{"compound": "polar orthorhombic (Pca21) ZrO2 with Lu on 3.12% of the cation sites and Nb on 3.12% of the cation sites", "system": "no applied stress, one quasirandom Zr30LuNbO64 supercell, single-domain homogeneous reversal by way of the T phase (P4_2/nmc)", "method": "HSE06 on r²SCAN+rVV10 geometries", "remark": "not checked against measurements", "ferroelectric switching energy barrier [meV per formula unit]": 37.1}
{"compound": "gaseous Ti(SiH3)4⁺", "system": "doublet, rearranged, cation of: tetrakis(silyl)titanium", "method": "ωB97X-D3(BJ)", "ZPVE [eV]": 2.823}
{"compound": "(100) ScF3 at the fivefold site", "system": "reaction ScBr2* + F* → Sc vacancy + ScFBr2(g) at a top Sc atom (originally bonded to 5 F), 1.62 nm² supercell", "method": "ωB97M-V//r²SCAN+rVV10", "remark": "not checked against measurements; a state may be metastable; the vacancy's form may be peculiar to r2SCAN+rVV10", "energy change on desorption of the etch product [eV]": 5.71}
{"compound": "CO adsorbed on Mo(110)", "method": "r²SCAN+rVV10//rev-vdW-DF2", "remark": "the same calculation in rev-vdW-DF2 missed its lab check on binding energies", "harmonic Gibbs free energy of adsorption at 10 Pa and 200 °C [eV]": -1.02, "harmonic Gibbs free energy of adsorption at 10 Pa and 300 °C [eV]": -0.79, "harmonic Gibbs free energy of adsorption at 10 Pa and 400 °C [eV]": -0.56}
{"compound": "gaseous pentamethoxotantalum (Ta(OMe)5)", "system": "Ta atom (bonded to 5 O), isolated molecule", "method": "HSE06 ΔSCF on r²SCAN+rVV10 geometries", "remark": "its lab check passed, but lacked some of these elements; less sure for a transition metal in a compound", "Ta 4f7/2 CLS relative to Ta coordinated to 5 Cl in an isolated TaCl5 molecule [eV]": -2.38}
{"compound": "CH3C(O)CC(CH3)O adsorbed on the Ir (111) facet", "method": "r²SCAN+rVV10//rev-vdW-DF2", "remark": "the same calculation in rev-vdW-DF2 missed its lab check", "E_form (ref. CH4(g), H2O(g), H2(g)) [eV]": 4.67}
{"compound": "pair of neutral Ar and Ta atoms in vacuum", "system": "zero of energy at infinitely separated atoms, lowest electronic state obtained", "method": "scalar-relativistic r²SCAN", "remark": "not checked against measurements; lacks spin-orbit coupling, which matters here", "interatomic potential at 1 Å [eV]": 141.3, "interatomic potential at 1.1 Å [eV]": 93.20, "interatomic potential at 1.2 Å [eV]": 62.11, "interatomic potential at 1.3 Å [eV]": 41.89, "interatomic potential at 1.4 Å [eV]": 28.37, "interatomic potential at 1.5 Å [eV]": 19.26}
{"compound": "splitting of a free Si(O)H(OH) molecule into neutral SiH(OH) and O fragments", "method": "CCSD(T)//ωB97X-D3(BJ)", "remark": "not checked against measurements", "ΔE_diss(0 K) [eV]": 6.27}
{"compound": "the gas-phase reaction Mo(NEtMe)4 → MoH(NEtMe)3 + MeN=CHMe", "method": "ωB97M(2)//PBE0-D3(BJ)", "remark": "not checked against measurements; the saddle lies below the separated products; the products need a change of spin", "Δ‡H at 298 K (one step) [kJ mol⁻¹]": 96.8}
{"compound": "splitting of a free SFBr molecule into neutral SF and Br fragments", "method": "r²SCAN-D4//ωB97X-D3(BJ)", "remark": "not checked against measurements", "ΔE_diss(0 K) [eV]": 2.39}
{"compound": "gas-phase dissociative electron attachment e⁻ + GeH2MeCl → GeH2Me⁻ + Cl", "method": "B2GP-PLYP-D3(BJ)//ωB97X-D3(BJ)", "remark": "not checked against measurements", "0 K thermochemical threshold energy [eV]": 2.91}
{"compound": "PtSbSe", "space_group": "P213, #198", "system": "r2SCAN-optimized geometry", "method": "r²SCAN + SOC + Boltzmann transport with a constant mean free path", "remark": "the same calculation in r2SCAN missed its lab check; the mean Hall coefficient's sign depends on the scattering that is assumed", "low-field ordinary Hall constant at 295 K (positive if hole-like) [×10⁻¹⁰ m³/C]": 1.70}
{"compound": "SiO2 (amorphous, surface OH: 4.1 nm⁻²)", "system": "band of the antisymmetric C-H stretch of CH3 bonded to N (the lower in wavenumber of 2 such; one mode per cell) at the reacting site after the step O-H* + SiMe2(NMe2)2 → O-SiMe(NMe2)2* + CH4, 1.5 nm² surface cell", "method": "rev-vdW-DF2", "remark": "one small patch, and a learned potential made the glass; the product may have lower forms", "average length of the bonds undergoing the stretching vibration [Å]": 1.104}
{"compound": "gaseous CFI3", "system": "name: fluorotriiodomethane", "method": "ωB97X-D3(BJ)", "Hirshfeld charge on C [e]": -0.03, "Hirshfeld charge on F [e]": -0.07, "Hirshfeld (stockholder) charge of each I atom [e]": 0.03}
{"compound": "Mo2Hf", "space_group": "P63/mmc, #194", "system": "r2SCAN-optimized geometry", "method": "r²SCAN + Boltzmann transport with a constant mean free path", "remark": "this method missed its lab check; the bands' parts of the mean Hall coefficient nearly cancel, so unequal scattering could change even its sign", "ordinary Hall coefficient for B ∥ a and ω_cτ ≪ 1 at 295 K (R_H < 0 for electrons) [×10⁻¹⁰ m³/C]": -2.13, "R_H (ordinary, B → 0, B ∥ c, T = 295 K, negative if electron-like) [×10⁻¹⁰ m³/C]": 5.44, "ordinary R_H at 295 K (low-field limit, directional average, negative if electron-like) [×10⁻¹⁰ m³/C]": 0.389}
{"compound": "aqueous cleavage of the Ge-Cl bond of Ge(OH)3-Cl by H2O2 (keeping its O-O bond)", "system": "3 additional explicit water molecules, 1 M etchant, associative mechanism", "method": "PBE0-D3(BJ)/SMD//B3LYP-D4", "remark": "this method missed its lab check", "complexation free energy at 25 °C (reactant complex minus separated reactants) [kJ mol⁻¹]": 12.5, "free energy of TS1 (Ge–O formation with H transfer) relative to the isolated reactants at 25 °C [kJ mol⁻¹]": 40.4, "free energy of the adduct intermediate relative to the isolated reactants at 25 °C [kJ mol⁻¹]": 32.5, "ΔG‡(TS2) with respect to the separated reactants for Ge–Cl bond scission at 25 °C [kJ mol⁻¹]": 44.7, "free energy of the product complex with respect to the isolated reactants at 25 °C [kJ mol⁻¹]": 28.8}